formula, symmetry, system, functional, remark, result
majindeite (Mg2Mo3O8), -, "substitutional gallium on the magnesium site (GaMg) (6-fold site), sublattice concentration 1/4", r2SCAN+D3(BJ), doubtful: this method may have relaxed the cell to another structure than the given one, energy of substitution 2.24 eV
SrMnIrP2, "I-4m2, tetragonal", -, mBEEF, doubtful: it includes the strain energy of another functional's geometry, formation energy -0.71 eV per atom